DFT results

At the RPBE//rev-vdW-DF2 level, adsorbed Si2H6 on Ru(0001) with preadsorbed F at 11.8 atoms/nm² (1.02 nm² of surface per periodic cell) (remark: the same calculation in rev-vdW-DF2 missed its lab check on clean surfaces; it may split as it lands) shows an Ead (negative = bound) of -0.19 eV.

At the ωB97M-V//r²SCAN+rVV10 level, WCl5 precursor or reactant on an unpassivated monoclinic HfO2(001) surface (molecularly adsorbed at 0.95 per nm²) (remark: not checked against measurements; the surface is metastable, as it has a lower form; at best metastable, as a reacted form is lower in r2SCAN+rVV10) shows an energy of adsorption, negative when adsorption is favorable of -4.12 eV.

At the rev-vdW-DF2 level, atomic F adsorbed on Si-terminated Mo3Si(110) precovered with 14.8 Si per nm² (1.35 nm² cell) (remark: this method missed its lab check on clean surfaces; the surface itself rearranges; the layer rearranges into a higher form than its reference, and a lower one may exist; an adsorbed state may be short-lived; the layer has a lower arrangement that the search missed) shows an Ead (negative = bound) of -5.22 eV and a shift in adsorption energy vs. the clean surface (positive if weaker) of -0.13 eV.

At the r²SCAN+rVV10//rev-vdW-DF2 level, adsorbed Al(CH3)3 on Mo(321) with preadsorbed Br at 6.3 atoms/nm² (1.11 nm² of surface per periodic cell) (remark: the same calculation in rev-vdW-DF2 missed its lab check on clean surfaces; an adsorbed state may be short-lived) shows an Ead (negative = bound) of -1.02 eV and a shift in adsorption energy vs. the clean surface (positive if weaker) of 1.82 eV.